Simulation summary

Compound & Space group & Case & Theory & Mean distance to the nearest neighbour [Å] & Distance between the film's outermost nuclei [Å] & Shortest distance between two atoms [Å] \\
\hline
FeCo$_5$Ga$_6$ (001) & Immm & 18.1-Å-thick slab & r2SCAN & 2.435 & 16.38 & 2.380 \\
Zr$_2$IrZn (100) & P2$_1$/m & 10.1-Å-thick slab & r2SCAN & 2.733 & 9.095 & 2.690 \\